Calculated properties

r2SCAN meta-GGA run on ScAl (space group Pm-3m), Ti diffusion by exchange with a vacancy, replacing aluminum, with an aluminum-site vacancy as its partner (remark: not checked against measurements) finished: solute-vacancy binding energy (positive if they attract) = -0.08 eV